Calculated properties

With LDA, we obtain for the Ta-Au compound Ta3Au2 (I4/mmm) a density of states N(E) averaged over approximately EF ± 0.4 eV of 0.608 states/eV per atom.
With LDA, we obtain for Bi4As2S3 (P-3m1) a bulk modulus B of 51 GPa.
With r²SCAN+rVV10, we obtain for ordered Cd0.6Hg0.4Se (R3m) a formation energy per atom of -0.52 eV atom⁻¹.
With BEEF-vdW, we obtain for Cu2ZnSiO4 (C2/m) a formation energy per atom of -1.46 eV atom⁻¹.
With RPA@r²SCAN, we obtain for AlAsSiSe (P3m1) a formation energy per atom of -0.51 eV atom⁻¹.
With LDA, we obtain for Cd4SSe2Te (R3m) ((10-10) plane strained biaxially by +2%, remaining dimensions unchanged) an energy relative to the unstrained structure of 8.078 meV atom⁻¹ and an average in-plane stress (tensile positive) of 2.209 GPa.
With r2SCAN, we obtain for the Mg-Zn-In compound MgZn6In (P-6m2) (fixed MgCu6In cell) a density of states N(E) averaged over approximately EF ± 0.2 eV of 0.263 states/eV per atom.
Calculations on Ba4SnSiTe8 (Pm) with optB86b-vdW (remark: doubtful: it includes the strain energy of another functional's geometry) yield a formation energy per atom of -1.08 eV atom⁻¹.
Calculations on the calcium silver cadmium silicide CaAgCdSi2 (I-4m2) with PBEsol yield a lowest zone-center optical phonon frequency (negative if imaginary) of 88.19 cm⁻¹.
With HSE06, we obtain for Mg2Hg2S3Se (R3m) (under biaxial strain of -2% in the (11-20) plane) a calculated band gap Eg of 1.09 eV.
Calculations on Ga6P2As3Sb (P-4m2) with PET-OMAD-S+D3(BJ) (machine-learned potential) (remark: without LO-TO splitting) yield a top zone-centre optical mode of 359 cm⁻¹.
Calculations on the tantalum niobium phosphide TaNb2P5 (Cmc21) with PBEsol yield a mass per unit volume of 6.317 g/cm3, an average nearest-neighbour interatomic distance of 2.344 Å, an a-axis length of 4.901 Å, a b lattice parameter of 10.49 Å, a cell parameter along the c axis of 10.67 Å and a mean first-shell distance at the P site of 2.445 Å.